{"compound": "Cs2LiAgBr2Cl2", "space_group": "Pmm2", "method": "rVV10", "remark": "doubtful: the cell and its end members may not have kept one structure", "ΔH_mix relative to Cs2LiAgBr4 (P4mm) and Cs2LiAgCl4 (P4mm) [meV/atom]": 11.06}